## C_Si near the interface of SiO2 with the polar (0001) and (000-1) faces of 4H-SiC, 0.9 Å into the amorphous SiO2 from interface 2, the C face, (000-1), of 4H-SiC against SiO2, at a site bonded to 1 C + 3 O
HSE results
remark: one site in one model; shallow levels aren't counted
equilibrium defect charge for any Fermi-level position in the band gap of 4H-SiC: 0.00 e